{"formula": "ordered ZrS₁.₅Se₀.₅", "case": "two-dimensional structure", "xc": "HSE06 hybrid DFT", "calculated bandgap energy [eV]": 1.46}
{"formula": "tetradymite Bi₂Te₂S", "case": "two-dimensional structure, 1-layer slab", "xc": "LDA (VWN)", "electron effective mass [m_e]": 0.09}
{"formula": "ordered GaSe₀.₅S₀.₅", "sg": "P3m1", "case": "two-dimensional structure, 1-layer slab", "xc": "PBE+D3(BJ)", "cleaving energy [J m-2]": 0.30}
{"formula": "Si₃C", "sg": "P-4m2", "case": "O atom occupying a C lattice site (OC), substituted fraction x = 1/8", "xc": "DFT (PBE)", "mean density of states in a window of roughly ±0.4 eV centred on E_F [states/eV per atom]": 0.097}